Sr2IrO4 in No. 123 was studied in PBEsol, where its magnetization M equals 0.00 μ_B/atom. In the lab, Sr2IrO4 (K2NiF4 type) shows a saturation moment per atom of 0.02 μB (in a saturating field, weak ferromagnetism of canted antiferromagnet, isothermal magnetisation).